We ran r2SCAN meta-GGA on LiCoC₂O₆ (No. 148) and found that its elastic constant C13 is 31.76 GPa, its elastic constant C33 is 127.5 GPa, its elastic constant C44 is 34.53 GPa, its Poisson's ratio (Hill average) is 0.221, its longitudinal speed of sound in a polycrystal is 7.083 km/s and its transverse speed of sound in a polycrystal is 4.238 km/s.
We ran r2SCAN meta-GGA on Ti₂SiCrC₄ (No. 156) (in the Ti₂SiMoC₄ lattice) and found that its elastic constant C13 is 89.06 GPa, its elastic constant C33 is 280.2 GPa, its elastic constant C44 is 47.35 GPa, its largest spin moment on one atom is 1.920 μB, its Poisson's ratio (Hill average) is 0.304 and its longitudinal speed of sound in a polycrystal is 8.214 km/s.
When NaMg₂AlSe₄ (No. 121) is calculated with SG4, the elastic constant C13 is 36.65 GPa, the elastic constant C33 is 30.68 GPa, the elastic constant C44 is 20.00 GPa, the Poisson's ratio (Hill average) is 0.367, the longitudinal speed of sound in a polycrystal is 3.812 km/s and the transverse speed of sound in a polycrystal is 1.745 km/s.
When Zn₅In₂S₈ (No. 119) is calculated with DFT (PBEsol), the elastic constant C13 is 47.44 GPa, the elastic constant C33 is 81.28 GPa, the elastic constant C44 is 38.49 GPa, the Poisson's ratio (Hill average) is 0.297, the longitudinal speed of sound in a polycrystal is 4.728 km/s and the transverse speed of sound in a polycrystal is 2.542 km/s.
When ScMn2Ga4 (I4/mmm) is calculated with r2SCAN meta-GGA, the elastic constant C13 is 20.90 GPa, the elastic constant C33 is 143.5 GPa, the elastic constant C44 is 40.73 GPa, the largest spin moment on one atom is 3.344 μB, the Poisson's ratio (Hill average) is 0.199 and the longitudinal speed of sound in a polycrystal is 4.747 km/s.
We ran DFT (PBEsol) on BeZn₄Te₅ (No. 82) and found that its elastic constant C13 is 40.59 GPa, its elastic constant C33 is 76.52 GPa, its elastic constant C44 is 35.09 GPa, its Poisson's ratio (Hill average) is 0.282, its longitudinal speed of sound in a polycrystal is 3.938 km/s and its transverse speed of sound in a polycrystal is 2.170 km/s.
When ordered PbS₀.₈Se₀.₂ (No. 87) is calculated with r2SCAN meta-GGA, the elastic constant C13 is 16.69 GPa, the elastic constant C33 is 136.6 GPa, the elastic constant C44 is 19.33 GPa, the Poisson's ratio (Hill average) is 0.267, the longitudinal speed of sound in a polycrystal is 3.594 km/s and the transverse speed of sound in a polycrystal is 2.026 km/s.
When ordered Ga₀.₂₅Al₀.₇₅P₀.₇₅As₀.₂₅ (No. 160) (in the GaAl₃P₃Sb lattice) is calculated with DFT-LDA, the elastic constant C13 is 25.87 GPa, the elastic constant C33 is 143.4 GPa, the elastic constant C44 is 42.26 GPa, the Poisson's ratio (Hill average) is 0.207, the longitudinal speed of sound in a polycrystal is 6.493 km/s and the transverse speed of sound in a polycrystal is 3.945 km/s.
We ran r2SCAN meta-GGA on ordered TiAuAl₀.₅In₀.₅ (No. 115) and found that its elastic constant C13 is 97.84 GPa, its elastic constant C33 is 176.7 GPa, its elastic constant C44 is 66.71 GPa, its Poisson's ratio (Hill average) is 0.309, its longitudinal speed of sound in a polycrystal is 4.705 km/s and its transverse speed of sound in a polycrystal is 2.475 km/s.
We ran r2SCAN meta-GGA on Ga₂Al₄AsSb₅ (No. 156) and found that its elastic constant C13 is 28.93 GPa, its elastic constant C33 is 116.8 GPa, its elastic constant C44 is 30.84 GPa, its Poisson's ratio (Hill average) is 0.250, its Vickers hardness (empirical estimate) is 5.237 GPa and its longitudinal speed of sound in a polycrystal is 4.771 km/s.
When BaLa₂Pt (No. 166) is calculated with HSE06 hybrid DFT, the elastic constant C13 is 6.17 GPa, the elastic constant C33 is 20.21 GPa, the elastic constant C44 is 3.75 GPa, the Poisson's ratio (Hill average) is 0.340, the longitudinal speed of sound in a polycrystal is 2.008 km/s and the transverse speed of sound in a polycrystal is 0.990 km/s.
We ran DFT (PBEsol) on IrCo₄Ag (No. 156) and found that its elastic constant C13 is 122.7 GPa, its elastic constant C33 is 363.1 GPa, its elastic constant C44 is 57.18 GPa, its largest spin moment on one atom is 1.719 μB, its Poisson's ratio (Hill average) is 0.321 and its longitudinal speed of sound in a polycrystal is 5.370 km/s.